r²SCAN+rVV10 predicts that TeOF<sub>2</sub> in P2<sub>1</sub>, #4 has a m<sub>e</sub>* (DOS) of 2.1 m0, a conduction-band effective DOS at 300 K of 7.5e+19 cm⁻³, an energy separation between the two lowest conduction bands of 0.22 eV, an effective mass of holes of 2.7 m0, a valence-band density-of-states effective mass of 3.6 m0 and an effective density of states in the valence band at 300 K of 1.7e+20 cm⁻³. r²SCAN+rVV10 gives C<sub>22</sub>H<sub>46</sub>N<sub>6</sub>S<sub>2</sub> in P-1, #2 a m<sub>e</sub>* (DOS) of 7.7 m0, a conduction-band effective DOS at 300 K of 5.3e+20 cm⁻³, an energy separation between the two lowest conduction bands of 0.02 eV, a valence-band density-of-states effective mass of 14 m0, an effective density of states in the valence band at 300 K of 1.3e+21 cm⁻³ and a splitting of the top two valence bands of 0.17 eV. r²SCAN+rVV10 predicts that ZnIn<sub>2</sub>SnAs<sub>4</sub> (zinc indium tin arsenide) in I-42m, #121 has a m<sub>e</sub>* (DOS) of 0.021 m0, a conduction-band effective DOS at 300 K of 7.5e+16 cm⁻³, an energy separation between the two lowest conduction bands of 1.30 eV, an effective mass of holes of 0.39 m0, a valence-band density-of-states effective mass of 1.0 m0 and an effective density of states in the valence band at 300 K of 2.5e+19 cm⁻³. r²SCAN+rVV10 predicts that RbSrMgBr<sub>5</sub> (rubidium strontium magnesium bromide) in C2/c, #15 has a m<sub>e</sub>* (DOS) of 0.37 m0, a conduction-band effective DOS at 300 K of 5.8e+18 cm⁻³, an energy separation between the two lowest conduction bands of 1.12 eV, an effective mass of holes of 11 m0, a valence-band density-of-states effective mass of 7.1 m0 and an effective density of states in the valence band at 300 K of 4.7e+20 cm⁻³.